Calculated properties

transition-state theory on ωB97M-V//r2SCAN+rVV10 run on amorphous SiO2 surface with an OH density of 4.1 nm⁻², reaction WF6 → WF5* + F* at a full inhibitor layer of acetic acid (bound by AcOH + OH* → C2H3O2* + H2O; 3.4 per nm²), 1.45 nm² supercell, gas pressure 10 Pa (remark: not checked against measurements; one patch of a glass that a learned potential made; other bonds change too; the product can fall back, so it assumes a further step that takes 1 s; the slab has a lower form; with estimated vibrations) finished: log10(net TOF / s⁻¹) at 250 °C, without competing reactions = -12.4, log10(net TOF / s⁻¹) at 400 °C, without competing reactions = -12.8, log10(net TOF / s⁻¹) at 550 °C, without competing reactions = -13.1
transition-state theory on r2SCAN+rVV10 run on a-Si3N4 with 4.3 NH2/nm² and 4.3 NH/nm², reaction CF3C2H4SH → C3H4F3S* + H* (by S-H scission, opening one of the surface's Si-N bonds), 1.16 nm² supercell, gas pressure 10 Pa (remark: this method missed its lab check on sticking probabilities; its edge-sharing tetrahedra may be unusually reactive; one patch of a glass that a learned potential made; the product can fall back, so it assumes a further step that takes 1 s; the slab has a lower form; with estimated vibrations) finished: log10(net TOF / s⁻¹) at 150 °C, without competing reactions = -9.0, log10(net TOF / s⁻¹) at 250 °C, without competing reactions = -10.1, log10(net TOF / s⁻¹) at 350 °C, without competing reactions = -10.9, log10(net TOF / s⁻¹) at 450 °C, without competing reactions = -11.4
transition-state theory on ωB97M-V//r2SCAN+rVV10 run on amorphous Al2O3 with 7.2 OH per nm², reaction C3H7Cl2OSi* + H2 → C3H8Cl2OSi + H* at a full inhibitor layer of trichloro(propyl)silane (bound by Si(nPr)Cl3 + H* → SiC3H7Cl2* + HCl; 2.7 per nm²), 1.11 nm² cell, gas at 10 Pa (remark: r2SCAN+rVV10 missed its lab check on layers' densities and losses; one patch of a glass that a learned potential made; the loss may only thin the layer; the slab has a lower form; with estimated vibrations) finished: log10(net TOF / s⁻¹) at 150 °C, without competing reactions = -24.0, log10(net TOF / s⁻¹) at 250 °C, without competing reactions = -18.9, log10(net TOF / s⁻¹) at 350 °C, without competing reactions = -15.5, log10(net TOF / s⁻¹) at 450 °C, without competing reactions = -13.1
transition-state theory on r2SCAN+rVV10 run on clean (110) surface of tungsten, reaction [C4H12NSi]* + MoCp2H2 → H* + [C4H12NSi]MoH(C5H5)2* (MoCp2H2 = bis(cyclopentadienyl)dihydridomolybdenum) at a full inhibitor layer of bis(dimethylamino)dimethylsilane (bound by SiMe2(NMe2)2 → SiC4H12N* + C2H6N*; 1.3 per nm²), 1.48 nm² supercell, gas pressure 10 Pa (remark: not checked against measurements; from a constrained structure, not a true saddle; other bonds change too; with estimated vibrations) finished: log10(net TOF / s⁻¹) at 150 °C, without competing reactions = -21.8, log10(net TOF / s⁻¹) at 250 °C, without competing reactions = -17.9, log10(net TOF / s⁻¹) at 350 °C, without competing reactions = -15.2